Calculated properties

Compound & Symmetry & System & Functional & Remark & Result \\
\hline
InP & F-43m & constant hydrostatic P = 8 GPa, tension ∥ [111], other σij relaxed, σ and ε referenced to the state under P alone & r2SCAN & - & In-P bond length (most elongated bond of this type) under a tensile strain of 25% 2.947 Å; In-P bond length (most elongated bond of this type) under a tensile strain of 27.5% 3.024 Å; In-P bond length (most elongated bond of this type) under a tensile strain of 30% 3.212 Å \\
interfacial Ge dangling bond (Si₂Ge back-bonds) at SiO2 on unstrained Si0.25Ge0.75(001) & - & 0.9 Å into the Si0.25Ge0.75 from interface 1, total charge +1, reaction: Ge-H + H on an anion → bare Ge + H2 & HISS & one path at one site in one model; the same calculation in HSE06 missed its lab check & transition state energy (ETS) with respect to the isolated neutral DB, gaseous H2 and a hole at the Si0.25Ge0.75 valence band edge 0.75 eV; final-state energy minus the summed energies of the lone neutral dangling bond, gas-phase H2 and a hole at the Si0.25Ge0.75 valence band edge 0.24 eV \\
surface reaction CH3C(CH2)CHC(CH3)CH2O(ads) + O(ads) → CH3C(CH)CHC(CH3)CH2O(ads) + OH(ads) on Ru(10-11) & - & - & rev-vdW-DF2 & this method missed its lab check & activation energy relative to the separately adsorbed reactants 1.28 eV \\
gaseous Ni(CO)2(py) & - & name: dicarbonyl(pyridine)nickel & ωB97X-D3(BJ) & - & Hirshfeld partial charge on nickel -0.06 e; sum of the C and O Hirshfeld charges in each carbonyl ligand -0.09 e; Hirshfeld charge on the pyridine ligand 0.24 e \\
reaction SiI* + H* → HI* + Si* on Si-terminated TaSi2(10-12) & - & - & optB88-vdW//rev-vdW-DF2 & the same calculation in rev-vdW-DF2 missed its lab check; the saddle is mainly another motion than the bond's breaking & activation energy relative to the separately adsorbed reactants 1.78 eV \\
amorphous InGaO_x (In/Ga = 2/1) & - & O atom (bonded to 1 In and 3 Ga at 1.96 to 2.28 Å), no defects, quench #1 & r2SCAN with semicore states & such values missed their lab check; a learned potential made the glass; the sign means little, as η is near 1 & ¹⁷O QCC (C_Q) -1.86 MHz \\
sodium–tantalum neutral-atom pair in isolation & - & lowest electronic state found, relative to the separated-atom limit & scalar-relativistic r2SCAN & not checked against measurements; lacks spin-orbit coupling, which matters here & E_int at R = 2.6 Å -0.524 eV \\
SiC & F-43m & shear plane (111), shear direction [1-10], remaining stresses zero & r2SCAN & - & shear-induced dilatation at 1.4% shear strain 0.0 %; shear-induced dilatation at 3.5% shear strain 0.0 %; shear-induced dilatation at 7% shear strain -0.1 %; shear-induced dilatation at 10.5% shear strain -0.2 %; shear-induced dilatation at 14% shear strain -0.4 %; shear-induced dilatation at 17.5% shear strain -0.7 % \\